Calculated properties

orthorhombic praseodymium borate, temperature: 1600 by PET-OMat corrected by r²SCAN, by classical dynamics -> mean linear thermal expansion from 300 K to 1600 K in dynamics under a potential corrected by DFT 16.2 10⁻⁶/K